{"formula": "hydroxylated bixbyite Y2O3(111) with 3.1 bridging OH nm⁻²", "case": "reaction OH* + MeOH → OMe* + H2O (surface group's replacement), 1.94 nm² surface cell", "xc": "RPBE//r2SCAN+rVV10", "remark": "not checked against measurements; the product isn't quite the equation's", "reaction energy (from the separated reactants to the separated products) [eV]": 0.18, "reaction energy (from the separated reactants to the adsorbed products, before desorption) [eV]": -0.47, "desorption energy of the gaseous product [eV]": 0.65}
{"formula": "bare HfO2(-111) (monoclinic)", "case": "reaction InMe2* → InMe* + Me* (further dissociation; following InMe3 → InMe2* + Me*; the grafted In is bonded to two O of the surface), 1.31 nm² surface cell", "xc": "r2SCAN+rVV10", "remark": "not checked against measurements", "reaction energy [eV]": 1.08}
{"formula": "*CH3CH2OH → *CH3CH2O + *H on PF3*-precovered Ru(0001), 2.9 PF3* nm⁻²", "case": "1.02 nm² surface supercell", "xc": "optB88-vdW//rev-vdW-DF2", "remark": "not checked against measurements", "reaction energy (each species adsorbed separately) [eV]": -0.55}
{"formula": "the reaction Ir(CH3C(O)CHC(CH2)O)(C2H4)2* → Ir(C2H4)2* + CH3C(O)CHC(CH2)O* on Ir(100)", "xc": "r2SCAN+rVV10//rev-vdW-DF2", "remark": "this method puts whole depositions too far uphill; a bond is so stretched that an adsorbate may be little more than its pieces", "reaction energy (each species adsorbed separately) [eV]": -1.02}
{"formula": "otherwise uncovered (10-10) surface of InN", "case": "reaction SiH3* + H* → SiH2* + H2(g) (elimination from an adsorbed fragment; the group's H leaves with the other site's H) at two bonded surface atoms (In-H and N-SiH3), surface cell area 1.61 nm²", "xc": "rev-vdW-DF2//r2SCAN+rVV10", "remark": "not checked against measurements", "reaction energy (to the separated products) [eV]": 1.87, "reaction energy (to the adsorbed products, before desorption) [eV]": 1.74, "desorption energy of the gaseous product [eV]": 0.13}
{"formula": "Si(100)-(2×1), with one F on each dimer atom", "case": "etch step (*Si)2(*SiF)SiF → the surface without it + SiF2(g) (SiF2 leaving, with its neighbour's F; doped with P; P in place of a subsurface Si, two bonds from the site), 1.18 nm² cell", "xc": "rev-vdW-DF2//r2SCAN+rVV10", "remark": "r2SCAN+rVV10 missed its lab check on desorption; a state is metallic, and so sensitive to the k-mesh; for the first to leave a perfect terrace; for very heavy doping, and the dopant's effect is uncertain by about 0.1 eV", "reaction energy (to the separated products) [eV]": 3.62}
{"formula": "reaction Al(MeCp)I* → Al(MeCp)* + I* on Al-terminated D023-ZrAl3(110)", "xc": "optB88-vdW//rev-vdW-DF2", "remark": "this method puts whole depositions too far uphill", "reaction energy (each species adsorbed separately) [eV]": -0.13}
{"formula": "elementary step CHCCHCHCHCCH* + * → CHCCHCHCHCC* + H* on Rh(100)", "xc": "optB88-vdW//rev-vdW-DF2", "remark": "not checked against measurements", "reaction energy (each species adsorbed separately) [eV]": 0.30}
{"formula": "elementary step CH3C(CH)CH* → CH3C(C)CH* + H* on the Al/Cu-terminated θ-CuAl2(101) surface", "xc": "rev-vdW-DF2", "remark": "not checked against measurements; the surface itself rearranges", "reaction energy (each species adsorbed separately) [eV]": 0.16}
{"formula": "H12Si108 model of a-Si:H with 10% H", "case": "reaction Si-Si + HCl → Si-Cl + H-Si of one molecule with one Si-Si bond, at one 2.43 Å bond picked for a low product, with the attacked Si bonded to 4 Si, and the leaving Si to 4 Si at angles of 62°, 91° and 119° to the bond", "xc": "r2SCAN on r2SCAN+rVV10 geometries", "remark": "the same calculation in r2SCAN+rVV10 missed its lab check on reaction energies; a learned potential made the glass; some cells of the glass have a lower form; the molecule falls apart with no barrier", "reaction energy (from the free gas and the empty glass, negative if favourable) [eV]": -1.48}
{"formula": "amorphous Al2SiO5 network", "case": "reaction Si-O + H2 → Si-H + H-O of one molecule with one Si-O bond, local geometry of one site picked for a low-energy final state: 1.61 Å bond from the attacked Si (4 O ligands) to the leaving O (bound to 1 Si and 1 Al, 113° apart)", "xc": "rev-vdW-DF2 on r2SCAN+rVV10 geometries", "remark": "the same calculation in r2SCAN+rVV10 missed its lab check on reaction energies; a learned potential made the glass; other bonds change too; the search is unsure in glasses with a metal", "reaction energy (from the free gas and the empty glass, negative if favourable) [eV]": 0.61}
{"formula": "elementary step Si3H8* ⟶ SiH3SiH2* + SiH3* on TaSi2(10-12) (Si termination) precovered with 3.9 N(CH3)2/nm²", "case": "1.53 nm² surface supercell", "xc": "r2SCAN+rVV10//rev-vdW-DF2", "remark": "not checked against measurements; an adsorbed state may be short-lived; it may split as it lands; the surface itself rearranges; the layer rearranges into a higher form than its reference, and a lower one may exist", "reaction energy (each species adsorbed separately) [eV]": -1.24}
{"formula": "the reaction I2* → 2 I* on Si-terminated MnP-type RhSi(011) (axes b < a < c) precovered with 8.8 Cl per nm²", "case": "1.58 nm² cell", "xc": "r2SCAN+rVV10//rev-vdW-DF2", "remark": "not checked against measurements", "reaction energy (each species adsorbed separately) [eV]": -1.46}
{"formula": "amorphous Hf2Si2O5N2", "case": "reaction Hf-N + H2 → Hf-H + H-N of one molecule with one Hf-N bond, lowest found in a search over such bonds", "xc": "rev-vdW-DF2 on r2SCAN+rVV10 geometries", "remark": "the same calculation in r2SCAN+rVV10 missed its lab check on reaction energies; a learned potential made the glass; the search is unsure in glasses with a metal; the attacked bond doesn't fully break", "reaction energy (from the free gas and the empty glass, negative if favourable) [eV]": -0.29}
{"formula": "reaction Ta(NH3)Cp(CO)4* → Ta(NH3)Cp(CO)3* + CO* on N-terminated ε-TaN(10-11)", "xc": "optB88-vdW//rev-vdW-DF2", "remark": "this method puts whole depositions too far uphill", "reaction energy (each species adsorbed separately) [eV]": -1.72}
{"formula": "the reaction Si3H8* → SiH3SiHSiH3* + H* on Ru/Si-terminated CsCl-type RuSi(110) precovered with 7.2 Cl per nm²", "case": "0.97 nm² cell", "xc": "r2SCAN+rVV10//rev-vdW-DF2", "remark": "not checked against measurements; the surface itself rearranges; the layer rearranges into a higher form than its reference, and a lower one may exist; it may split as it lands; an adsorbate has partly split; an adsorbed state may be short-lived", "reaction energy (each species adsorbed separately) [eV]": 0.20}
{"formula": "the reaction HCl* → Cl* + H* on Si-terminated Mo3Si(110) precovered with 8.9 C per nm²", "case": "1.35 nm² cell", "xc": "rev-vdW-DF2", "remark": "not checked against measurements; the surface itself rearranges; may include a further rebuilding of the surface", "reaction energy (each species adsorbed separately) [eV]": -1.70}
{"formula": "the reaction SiH3Cl* → SiH3* + Cl* on Ni/Si-terminated NiSi(111) precovered with 1.9 acac per nm²", "case": "1.54 nm² cell, acac: acetylacetonate", "xc": "optB88-vdW//rev-vdW-DF2", "remark": "not checked against measurements", "reaction energy (each species adsorbed separately) [eV]": -1.05}
{"formula": "dissociation of adsorbed CH2CH into adsorbed CH2 and CH on the Al-terminated Ni2Al3(10-11) surface", "xc": "optB88-vdW//rev-vdW-DF2", "remark": "not checked against measurements", "reaction energy (each species adsorbed separately) [eV]": -1.26}
{"formula": "Si-rich a-SiN:H with 13 at.% H (Si52N56H16 model)", "case": "reaction Si-N + HCl → Si-Cl + H-N of one molecule with one Si-N bond, for cleavage of one 1.76 Å bond selected for a low saddle-point energy, between the attacked Si (bonded to 3 N, 1 Si) and the leaving N (bonded to 3 Si, at 106° and 117° to the bond)", "xc": "r2SCAN+rVV10", "remark": "this method missed its lab check on reaction energies; the glass is a bond-switching model; the attacked bond doesn't fully break", "reaction energy (from the free gas and the empty glass, negative if favourable) [eV]": -0.38}
{"formula": "GaP(110) at zero adsorbate coverage", "case": "etch step (*P)2(*PCl)GaCl → the surface without it + GaCl(g) (GaCl leaving; once the site has reacted with 1 Cl2), surface unit cell of 1.25 nm²", "xc": "HSE06-D3(BJ)//r2SCAN+rVV10", "remark": "not checked against measurements; it's only for a move to another site", "reaction energy (to the adsorbed products, before desorption) [eV]": 1.99}
{"formula": "fluorine-doped silicate glass (SiOF) with 7 at% F (Si36F8O68 supercell)", "case": "reaction Si-O + H2S → Si-SH + H-O of one molecule with one Si-O bond, single typical site: bond length 1.62 Å, Si under attack with 4 O neighbors, departing O with 2 Si neighbors and a bond angle of 142°", "xc": "r2SCAN+rVV10", "remark": "this method missed its lab check on reaction energies; the glass is a bond-switching model", "reaction energy (from the free gas and the empty glass, negative if favourable) [eV]": 1.38}
{"formula": "amorphous Si4O5N2", "case": "reaction Si-N + H2 → Si-H + H-N of one molecule with one Si-N bond, at one 1.84 Å bond picked for a low transition state and for a low product, with the attacked Si bonded to 3 O and 1 N, and the leaving N to 3 Si at angles of 110° and 142° to the bond", "xc": "r2SCAN on r2SCAN+rVV10 geometries", "remark": "the same calculation in r2SCAN+rVV10 missed its lab check on reaction energies; a learned potential made the glass", "reaction energy (from the free gas and the empty glass, negative if favourable) [eV]": -1.45}
{"formula": "breakup of surface-bound Si3H8 into an adsorbed SiH3SiHSiH3 fragment and one hydrogen adatom on the scandium/silicon-terminated (010) face of ScSi (c the shortest axis, b the longest)", "xc": "rev-vdW-DF2", "remark": "not checked against measurements", "reaction energy (each species adsorbed separately) [eV]": -0.12}